According to optB88-vdW//rev-vdW-DF2, CoSi(100) (Co/Si-terminated) with an acac adlayer (1.56 nm² cell, acac: acetylacetonate) (remark: not checked against measurements) has an average formation energy per adsorbate at a coverage of 5.1 nm⁻², relative to gas-phase CH₄, H₂O and H₂ of 4.85 eV.
At the r²SCAN+rVV10//rev-vdW-DF2 level, BH adsorbed on Mo(110) (lateral cell area: 1.12 nm²) shows an integral formation energy per adsorbate at 22.3 nm⁻², BH₃(g)/H₂(g) references of -1.57 eV.
According to optB88-vdW//rev-vdW-DF2, an adlayer of N(CH3)2 on Mo/N-terminated β-Mo2N(001) (1.08 nm² cell) (remark: not checked against measurements; at best metastable in rev-vdW-DF2; a forced packing, past saturation) has an average formation energy per adsorbate at a coverage of 7.4 nm⁻², relative to gas-phase CH₄, NH₃ and H₂ of 2.22 eV.
According to optB88-vdW//rev-vdW-DF2, Si-terminated NiSi₂(111) with an adlayer of C atoms (lateral cell area: 1.15 nm²) (remark: not checked against measurements; the surface itself rearranges; lies above a mixture of thinner and denser layers in rev-vdW-DF2) has an integral formation energy per adsorbate at 3.5 nm⁻², CH₄(g)/H₂(g) references of 2.81 eV.
At the r²SCAN+rVV10//rev-vdW-DF2 level, N(CH₃)₂ adsorbed on W(110) (lateral cell area: 1.14 nm²) shows an average formation energy per adsorbate at a coverage of 0.9 nm⁻², relative to gas-phase CH₄, NH₃ and H₂ of 0.57 eV, an average formation energy per adsorbate at a coverage of 1.8 nm⁻², relative to gas-phase CH₄, NH₃ and H₂ of 0.57 eV, an average formation energy per adsorbate at a coverage of 2.6 nm⁻², relative to gas-phase CH₄, NH₃ and H₂ of 0.62 eV, an average formation energy per adsorbate at a coverage of 3.5 nm⁻², relative to gas-phase CH₄, NH₃ and H₂ of 0.62 eV and an average formation energy per adsorbate at a coverage of 5.3 nm⁻², relative to gas-phase CH₄, NH₃ and H₂ of 0.99 eV.
At the r²SCAN+rVV10//rev-vdW-DF2 level, Al-terminated Al₃Ta(110) with an adlayer of O atoms (lateral cell area: 1.4 nm²) (remark: not checked against measurements) shows a mean formation energy per adsorbate at 0.7 per nm², against O₂(g) of -4.07 eV.
According to optB88-vdW//rev-vdW-DF2, an adlayer of CH on Si-terminated tetragonal MoSi2(112) (1.24 nm² cell) (remark: not checked against measurements) has an integral formation energy per adsorbate at 0.8 nm⁻², CH₄(g)/H₂(g) references of 0.78 eV, an integral formation energy per adsorbate at 3.2 nm⁻², CH₄(g)/H₂(g) references of 0.91 eV and an integral formation energy per adsorbate at 9.7 nm⁻², CH₄(g)/H₂(g) references of 1.29 eV.
At the optB88-vdW//rev-vdW-DF2 level, an adlayer of NiCp on Ni(111) (lateral cell area: 1.32 nm²) (remark: not checked against measurements) shows an average formation energy per adsorbate with respect to solid Ni, CH₄ gas and H₂ gas, 0.8 adsorbates/nm² of 5.13 eV, an average formation energy per adsorbate with respect to solid Ni, CH₄ gas and H₂ gas, 1.5 adsorbates/nm² of 5.13 eV, an average formation energy per adsorbate with respect to solid Ni, CH₄ gas and H₂ gas, 3.0 adsorbates/nm² of 5.11 eV, an average formation energy per adsorbate with respect to solid Ni, CH₄ gas and H₂ gas, 3.8 adsorbates/nm² of 5.37 eV, an average formation energy per adsorbate with respect to solid Ni, CH₄ gas and H₂ gas, 4.5 adsorbates/nm² of 5.64 eV and an average formation energy per adsorbate with respect to solid Ni, CH₄ gas and H₂ gas, 5.3 adsorbates/nm² of 5.87 eV.
At the optB88-vdW//rev-vdW-DF2 level, an adlayer of iPr-amd on Co(0001) (1.33 nm² cell, iPr-amd: N,N'-diisopropylacetamidinate) (remark: not checked against measurements; at best metastable in rev-vdW-DF2; a forced packing, past saturation; the program warned about an electronic state) shows an average formation energy per adsorbate at a coverage of 3.0 nm⁻², relative to gas-phase CH₄, NH₃ and H₂ of 7.37 eV.
According to rev-vdW-DF2, CHC overlayer on Al₃Sc(111) with both Al and Sc exposed (lateral cell area: 1.16 nm²) (remark: not checked against measurements) has an integral formation energy per adsorbate at 0.9 nm⁻², CH₄(g)/H₂(g) references of 2.96 eV.
According to r²SCAN+rVV10//rev-vdW-DF2, W/t-WSi₂(112) adlayer system with atomic W on the Si termination (lateral cell area: 1.24 nm²) (remark: not checked against measurements; at best metastable in rev-vdW-DF2) has an average formation energy per adsorbate at a coverage of 18.5 nm⁻², relative to bulk W of 0.97 eV.
According to rev-vdW-DF2, Si-terminated HfSi(210) (unit cell with b < c < a) with an adsorbed layer of SiCl (lateral cell area: 1.07 nm²) (remark: not checked against measurements; at best metastable in rev-vdW-DF2) has an average formation energy per adsorbate at a coverage of 1.9 nm⁻², relative to gas-phase SiH₄, HCl and H₂ of -1.54 eV and an average formation energy per adsorbate at a coverage of 2.8 nm⁻², relative to gas-phase SiH₄, HCl and H₂ of -1.48 eV.
According to optB88-vdW//rev-vdW-DF2, Al(CH₃) overlayer on RhAl(110) with both Al and Rh exposed (lateral cell area: 1.01 nm²) (remark: not checked against measurements; at best metastable in rev-vdW-DF2) has an average formation energy per adsorbate with respect to solid Al, CH₄ gas and H₂ gas, 9.9 adsorbates/nm² of -0.25 eV.
According to r²SCAN+rVV10//rev-vdW-DF2, an adsorbed layer of OH on Si-terminated NbSi₂(101̄2) (lateral cell area: 1.53 nm²) (remark: not checked against measurements; the surface itself rearranges; at best metastable in rev-vdW-DF2; may be far too high, as forms that rebuild the surface were set aside) has an integral formation energy per adsorbate at 19.6 nm⁻², H₂O(g)/H₂(g) references of -0.96 eV.
According to rev-vdW-DF2, an adlayer of Me-amd on Al-terminated θ-CuAl2(001) (1.46 nm² cell, Me-amd: N,N'-dimethylacetamidinate) (remark: not checked against measurements; the surface itself rearranges) has an average formation energy per adsorbate at a coverage of 4.1 nm⁻², relative to gas-phase CH₄, NH₃ and H₂ of 3.19 eV.
According to optB88-vdW//rev-vdW-DF2, CH₃CH(CH₃)O/γ-TiAl(110) (Al-terminated) (lateral cell area: 1.37 nm²) (remark: not checked against measurements; the surface itself rearranges) has an average formation energy per adsorbate at a coverage of 5.1 nm⁻², relative to gas-phase CH₄, H₂O and H₂ of 0.78 eV and an average formation energy per adsorbate at a coverage of 5.8 nm⁻², relative to gas-phase CH₄, H₂O and H₂ of 1.02 eV.